Calculated properties

trigonal ZnNi10P3 in P-3m1 / DFT-r2SCAN / absorption of a small sphere in water (400 to 700 nm): 19 μm²/μm³ / absorption of a small sphere in water (700 to 1350 nm): 4.5 μm²/μm³
tetragonal Ga5PdIr4 in P4/mmm / DFT-r2SCAN / absorption of a small sphere in water (400 to 700 nm): 18 μm²/μm³ / absorption of a small sphere in water (700 to 1350 nm): 6.1 μm²/μm³
tetragonal PaCoON in P4/mmm / DFT-r2SCAN / absorption of a small sphere in water (400 to 700 nm): 11 μm²/μm³ / absorption of a small sphere in water (700 to 1350 nm): 7.8 μm²/μm³
cubic InIr4Y in F-43m / DFT-r2SCAN / absorption of a small sphere in water (400 to 700 nm): 13 μm²/μm³ / absorption of a small sphere in water (700 to 1350 nm): 3.8 μm²/μm³
orthorhombic Bi3Ca7N2 in Cmmm / r2SCAN+rVV10 / absorption of a small sphere in water (400 to 700 nm): 7.2 μm²/μm³ / absorption of a small sphere in water (700 to 1350 nm): 6.4 μm²/μm³
tetragonal NiMn3 in P4/mmm / DFT-r2SCAN / absorption of a small sphere in water (400 to 700 nm): 15 μm²/μm³ / absorption of a small sphere in water (700 to 1350 nm): 8.5 μm²/μm³
Sc5Zn2Sb in I4/mcm / DFT-r2SCAN / absorption of a small sphere in water (400 to 700 nm): 22 μm²/μm³ / absorption of a small sphere in water (700 to 1350 nm): 6.5 μm²/μm³
tetragonal BiCa3Te4 in I4/mmm / r2SCAN+rVV10 / absorption of a small sphere in water (400 to 700 nm): 5.0 μm²/μm³ / absorption of a small sphere in water (700 to 1350 nm): 27 μm²/μm³
hexagonal PbCuDy in P63/mmc / DFT-r2SCAN / absorption of a small sphere in water (400 to 700 nm): 17 μm²/μm³ / absorption of a small sphere in water (700 to 1350 nm): 4.3 μm²/μm³
tetragonal HgPd6Ti in P4/mmm / DFT-r2SCAN / absorption of a small sphere in water (400 to 700 nm): 10 μm²/μm³ / absorption of a small sphere in water (700 to 1350 nm): 3.5 μm²/μm³
hexagonal Sn2CuSc6 in P-62m / DFT-r2SCAN / absorption of a small sphere in water (400 to 700 nm): 19 μm²/μm³ / absorption of a small sphere in water (700 to 1350 nm): 6.6 μm²/μm³
orthorhombic ZnHf4N2 in Cmcm / DFT-r2SCAN / absorption of a small sphere in water (400 to 700 nm): 16 μm²/μm³ / absorption of a small sphere in water (700 to 1350 nm): 5.6 μm²/μm³
cubic SnFeBa2O6 in Fm-3m / r2SCAN+U / absorption of a small sphere in water (400 to 700 nm): 8.5 μm²/μm³ / absorption of a small sphere in water (700 to 1350 nm): 21 μm²/μm³
orthorhombic Zn3Ca2 in Immm / DFT-r2SCAN / absorption of a small sphere in water (400 to 700 nm): 26 μm²/μm³ / absorption of a small sphere in water (700 to 1350 nm): 4.7 μm²/μm³
triclinic AlRuSi in P-1 / DFT-r2SCAN / absorption of a small sphere in water (400 to 700 nm): 5.4 μm²/μm³ / absorption of a small sphere in water (700 to 1350 nm): 1.7 μm²/μm³
NbCo4In in F-43m / DFT-r2SCAN / absorption of a small sphere in water (400 to 700 nm): 12 μm²/μm³ / absorption of a small sphere in water (700 to 1350 nm): 3.7 μm²/μm³
tetragonal AgRh4Ca2Sb3 in P-4m2 / DFT-r2SCAN / absorption of a small sphere in water (400 to 700 nm): 23 μm²/μm³ / absorption of a small sphere in water (700 to 1350 nm): 6.2 μm²/μm³
tetragonal Pd2Fe3 in P4/mmm / DFT-r2SCAN / absorption of a small sphere in water (400 to 700 nm): 15 μm²/μm³ / absorption of a small sphere in water (700 to 1350 nm): 4.7 μm²/μm³
LaAu2ZnGa2 in P-3m1 / DFT-r2SCAN / absorption of a small sphere in water (400 to 700 nm): 16 μm²/μm³ / absorption of a small sphere in water (700 to 1350 nm): 5.4 μm²/μm³
orthorhombic Sn2IrMg8 in Immm / DFT-r2SCAN / absorption of a small sphere in water (400 to 700 nm): 9.6 μm²/μm³ / absorption of a small sphere in water (700 to 1350 nm): 3.9 μm²/μm³
Cu4ZnSn in F-43m / DFT-r2SCAN / absorption of a small sphere in water (400 to 700 nm): 13 μm²/μm³ / absorption of a small sphere in water (700 to 1350 nm): 2.0 μm²/μm³
tetragonal SnCu2AgTe4 in I-42m / r2SCAN+rVV10 / absorption of a small sphere in water (400 to 700 nm): 11 μm²/μm³ / absorption of a small sphere in water (700 to 1350 nm): 11 μm²/μm³
cubic Mg7Ca in Fm-3m / DFT-r2SCAN / absorption of a small sphere in water (400 to 700 nm): 13 μm²/μm³ / absorption of a small sphere in water (700 to 1350 nm): 0.96 μm²/μm³
cubic CoMnCrGe in F-43m / DFT-r2SCAN / absorption of a small sphere in water (400 to 700 nm): 7.9 μm²/μm³ / absorption of a small sphere in water (700 to 1350 nm): 3.1 μm²/μm³